{"formula": "AgBC4N4", "sg": "P-43m", "xc": "r²SCAN", "modulus of rigidity (G) [GPa]": 3, "Young's modulus E [GPa]": 9}
{"formula": "PbCd6O8", "sg": "Fm-3m", "xc": "r²SCAN", "modulus of rigidity (G) [GPa]": 48, "Young's modulus E [GPa]": 127}
{"formula": "Sr3Pd2Zn2P4", "sg": "P-3m1", "xc": "r²SCAN", "modulus of rigidity (G) [GPa]": 41, "Young's modulus E [GPa]": 104}
{"formula": "MnCd", "sg": "Pm-3m", "xc": "r²SCAN", "modulus of rigidity (G) [GPa]": 30, "Young's modulus E [GPa]": 79}
{"formula": "Cr2Ru", "sg": "I4/mmm", "xc": "r²SCAN", "modulus of rigidity (G) [GPa]": 99, "Young's modulus E [GPa]": 247}
{"formula": "SiNCl", "sg": "Pca21", "xc": "r²SCAN", "modulus of rigidity (G) [GPa]": 24, "Young's modulus E [GPa]": 56}
{"formula": "Hf4ON", "sg": "P21/c", "xc": "r²SCAN", "modulus of rigidity (G) [GPa]": 117, "Young's modulus E [GPa]": 291}
{"formula": "Ag2Ga2SeS3", "sg": "C2", "xc": "r2SCAN+rVV10", "modulus of rigidity (G) [GPa]": 15, "Young's modulus E [GPa]": 43}